First-principles data

Within rev-vdW-DF2, CH2 adsorbed on Mo(110) precovered with 12.5 CO per nm² (1.12 nm² cell) is found to have a d_min(C–Mo), adsorbate C to surface Mo of 2.12 Å, a d_min(H–Mo), adsorbate H to surface Mo of 2.02 Å and a longest intra-adsorbate C-H bond length of 1.15 Å.
An O atom (neighbours Ga at 1.84 Å (which has 4 O), Ga at 1.87 Å (4 O), Zn at 1.93 Å (4 O)) in non-crystalline Ga-Zn oxide of metal composition Ga:Zn = 2:1 (no defects, quench #5, broadening = 1 eV, energy calibrated to expt. ZnO peak) was studied in r2SCAN with half a core hole (remark: not checked against measurements; a learned potential made the glass), where its X-ray absorption cross-section σ at O K-edge peak 1 of 3 equals 0.97 Mb, its σ_abs at O K-edge peak 2 of 3 equals 1.08 Mb and its O K-edge XANES intensity at the top of peak 3 of 3 (as a cross section) equals 0.93 Mb.
Within rev-vdW-DF2, Cu(P(CH3)3)Cp adsorbed on Al-terminated θ-CuAl2(001) precovered with 6.0 C2H5 per nm² (periodic surface cell of 1.83 square nanometres) (remark: the search may have missed a lower arrangement of the layer; a rough estimate, and no saddle; the path's top lies elsewhere) is found to have a penetration barrier through the adlayer, relative to the gas-phase molecule of 1.98 eV.
H loss from C6H6* to give H* and cyclic CCHCHCHCHCH* on Rh(100) was studied in harmonic transition-state theory on optB88-vdW//rev-vdW-DF2 (remark: the same calculation in rev-vdW-DF2 missed its lab check on barriers), where its lg(k_fwd/s⁻¹) at 200 °C equals -1.0, its lg(k_fwd/s⁻¹) at 300 °C equals 1.4, its lg(k_fwd/s⁻¹) at 400 °C equals 3.2, its log₁₀(k_−1/s⁻¹), reverse step, per site with θ = 1 for each reacting adsorbate, T = 300 °C equals 8.6 and its log10 of the probability of reaction per surface impingement from the gas at 300 °C equals 0.0.